DFT results

the RPA on a second structure type (on r2SCAN's orbitals) run on half-Heusler ZrNiGe (F-43m), type: ZrBeSi finished: relative energy of the ZrBeSi-type phase in the random-phase approximation = 113 meV atom⁻¹